Li4P2S6 (P-3m1, no. 164), electron transport; r2SCAN+SOC; Seebeck coefficient at 300 K and a carrier concentration of 1e+18 cm⁻³: -564 μV K⁻¹; Seebeck coefficient at 300 K and a carrier concentration of 1e+19 cm⁻³: -368 μV K⁻¹; Seebeck coefficient at 300 K and a carrier concentration of 1e+20 cm⁻³: -185 μV K⁻¹; Seebeck coefficient at 300 K and a carrier concentration of 1e+21 cm⁻³: -61 μV K⁻¹